First-principles data

BaGeBr6 (space group Fm-3m) / MS2 (remark: doubtful: it includes the strain energy of another functional's geometry) / ΔHf: -1.1 eV atom⁻¹